Simulation summary

formula & symmetry & functional & volume [Å³/atom] \\
\hline
orthorhombic Ag₂TaVO₆ & Pmc2₁, orthorhombic & r2SCAN meta-GGA & 12 \\
trigonal CaPaNi₂P₂ & P-3m1, trigonal & r2SCAN meta-GGA & 17 \\
orthorhombic BaRhH₂ & Cmcm, orthorhombic & r2SCAN+rVV10 & 17 \\
trigonal Cs₃V₅O₁₄ & P31m, trigonal & r2SCAN meta-GGA & 17 \\
BaNbVO6 & Pc & r2SCAN meta-GGA & 13 \\
orthorhombic BiSbCl₆ & Fddd, orthorhombic & r2SCAN+rVV10 & 29 \\
Rb2TlGe3F9 & P3m1 & r2SCAN meta-GGA & 20 \\
hexagonal Ge₃(BO₃)N₃ & P6₃/m, hexagonal & r2SCAN meta-GGA & 12 \\
trigonal K₅CdP₂ & P-3m1, trigonal & r2SCAN meta-GGA & 41 \\
monoclinic TaSe₂S & P2₁/m, monoclinic & r2SCAN+rVV10 & 20 \\
rhombohedral Y₂PaCH₄ & R3m, rhombohedral & r2SCAN meta-GGA & 13 \\
tetragonal NaSrNi₂N₂ & P4/mmm, tetragonal & r2SCAN meta-GGA & 16 \\